Compound; Symmetry; Theory; Volume [Å³/atom]
CuGaO3; C2/m, no. 12; r²SCAN+rVV10; 10.2
ScTe2; Pa-3, no. 205; DFT (PBE); 30.1